We ran r2SCAN on Mg2Pb10Te5Se6S (space group I4mm, No. 107) (remark: doubtful: the cell and its end members may not have kept one structure) and found that its ΔE_mix vs. P4/mmm Pb5MgSe3S3 and P4/mmm Pb5MgTe3Se3 is 4.416 meV/atom.